Simulation summary

Formula; Case; Method; Remark; Marcus hole-capture barrier, q = -2 [eV]
baddeleyite-type HfO2; interstitial F atom paired with Ca replacing Hf, M_tot = 0 μ_B at q = -1, M_tot = 1 μ_B at q = -2; HISS; "the same atoms are lower as another defect; a lower electronic state was found; it has rearranged away from the named sites; one charge is never the lowest (negative U); the host also self-traps holes; from an extrapolated curve; such barriers missed their lab check, and real ones can be far lower"; 0.04